DFT results

With PET-OMat-S (machine-learned potential), we obtain for cubic Al2NiPt (space group Fm-3m, no. 225) a V/N of 13.5 Å³ per atom.